Computed values

gaseous ZrCl2 (name: zirconium dichloride) was studied in ωB97X-D3(BJ), where its q_Hirshfeld(Zr) equals 0.48 e, its partial charge per Cl atom (Hirshfeld) equals -0.24 e, its Hirshfeld spin on Zr equals 1.93 and its Hirshfeld ρ_s per Cl atom equals 0.03. A surface Hf atom (bonded to 3 O and 3 F, and to O of the adsorbate; 2.5 Å below the adsorbate-free surface's top heavy atom) beside reacted acetic acid (split into C2H3O2 (on Hf) and H (on O)) on F-terminated amorphous HfO2 (6.7 F nm⁻²) (at a coverage of 0.84/nm²) was studied in r2SCAN on r2SCAN+rVV10 geometries (remark: one small patch, and a learned potential made the glass; the surface is metastable, as it has a lower form; other products may be lower), where its ground-state q_Bader(Hf) equals 2.74 e and its atoms-in-molecules (AIM) charge on Hf with the core vacancy present and its charge counted equals 2.91 e.